Calculated properties

C on S's site in free-standing monolayer 1T-PtS2
functional: r2SCAN+rVV10
remark: a lower bound, as the guest's own compounds aren't counted; not checked against measurements
ΔHf of the neutral defect, Pt-rich, C referenced to graphite: 3.24 eV
ΔHf of the neutral defect, S-rich, C referenced to graphite: 3.79 eV